{"formula": "ordered TaAs0.25P1.75", "sg": "No. 1", "xc": "HISS", "energy of mixing from TaP2 and TaAs2 in the C2/m structure [meV/atom]": 7.052}